## wurtzite TeZn, (112̄0) in-plane biaxial strain of -3%
TASK results
directionally averaged hole effective mass (harmonic mean): 0.301 mₑ
lab value: unstrained TeZn (zincblende, F-43m): hole mass = 0.65 m_e

## CN₄Si₂ [No. 41], -1% uniaxial deformation along [010]
r²SCAN+rVV10 results
remark: doubtful
directionally averaged hole effective mass (harmonic mean): 2.091 mₑ

## B₆CaO₁₂Pb₂ [No. 148]
LDA results
directionally averaged hole effective mass (harmonic mean): 1.465 mₑ

## MgO₆Sc₂Si [No. 148]
r²SCAN results
remark: doubtful
directionally averaged hole effective mass (harmonic mean): 1.113 mₑ

## C₁₄H₁₂N₂O₄ [No. 2], (001) in-plane biaxial strain of +0.8%
rVV10 results
remark: doubtful
directionally averaged hole effective mass (harmonic mean): 4.165 mₑ

## C₄H₁₀N₄O₂ [No. 2], at 4 gigapascals
r²SCAN+D3(BJ) results
remark: doubtful: the cell isn't fully relaxed
directionally averaged hole effective mass (harmonic mean): 5.644 mₑ

## Mg₃Se₅TeZn₃ [No. 156]
mBJ results
directionally averaged hole effective mass (harmonic mean): 0.437 mₑ

## As₂CaGeO₈ [No. 12]
MN12-L results
remark: doubtful
directionally averaged hole effective mass (harmonic mean): 2.023 mₑ

## C₁₆H₄Cl₄N₄ [No. 2], (010) in-plane biaxial strain of +0.5%
r²SCAN+D3(BJ) results
remark: doubtful
directionally averaged hole effective mass (harmonic mean): 1.287 mₑ

## NO₂PbTa [No. 74]
r²SCAN results
directionally averaged hole effective mass (harmonic mean): 0.372 mₑ

## S₃Sr [No. 41], (001) in-plane biaxial strain of -1.2%
GLLB-SC results
directionally averaged hole effective mass (harmonic mean): 0.890 mₑ

## CdP₂Rb₂Sr [No. 115]
r²SCAN results
remark: doubtful
directionally averaged hole effective mass (harmonic mean): 1.150 mₑ

## SnS2, sheet, +2.4% biaxial strain in its plane
r²SCAN results
remark: doubtful
directionally averaged hole effective mass (harmonic mean): 0.528 mₑ

## Li₂NaS₆Y₃ [No. 12]
r²SCAN results
directionally averaged hole effective mass (harmonic mean): 0.969 mₑ
polycrystalline shear modulus in the Voigt-Reuss-Hill approximation: 31.81 GPa
modulus of elasticity (Hill average): 78.71 GPa
ν_VRH: 0.237
longitudinal sound velocity vl (polycrystalline): 5.345 km/s

## ordered Ta₀.₅Nb₀.₅I₃Br [No. 5], +1.5% [010] uniaxial strain, lateral dimensions fixed
LDA results
remark: doubtful
directionally averaged hole effective mass (harmonic mean): 0.865 mₑ

## Ge₂O₃Zn [No. 11], lattice parameters set to Sn₂ZnO₃ values
r²SCAN+rVV10 results
directionally averaged hole effective mass (harmonic mean): 2.972 mₑ